Simulation summary

We ran r2SCAN on AlTaO4 in I41md and found that its electron band mass is 1.40 mₑ.
When MgTe in I4/m, #87 is calculated with r2SCAN+rVV10, the electron band mass is 0.26 mₑ.
When RaLu2F8 in C2/m, #12 is calculated with r2SCAN, the electron band mass is 0.53 mₑ.
When Rb3P in P63/mmc is calculated with r2SCAN+rVV10, the electron band mass is 0.18 mₑ.
When Y3SbO3 in C2/m, #12 is calculated with r2SCAN, the electron band mass is 3.00 mₑ.
When K2CoI4 in P2_1/m, #11 is calculated with r2SCAN+U+rVV10, the electron band mass is 18.00 mₑ.
We ran r2SCAN+U on AuCr3O8 in C2/m, #12 and found that its electron band mass is 6.30 mₑ.
We ran r2SCAN+U on MnPaTiO6 in C2/c, #15 and found that its electron band mass is 3.10 mₑ.
When C12H8Br2N4Ni in P-1, #2 is calculated with r2SCAN+rVV10, the electron band mass is 3.60 mₑ.
We ran r2SCAN+U on SrLaCoFeO6 in Cm, #8 and found that its electron band mass is 0.70 mₑ.
When MnN2Br2 in C2/m is calculated with r2SCAN+rVV10, the electron band mass is 5.50 mₑ.
When C21H14O2S in P2_1, #4 is calculated with r2SCAN+rVV10, the electron band mass is 18.00 mₑ.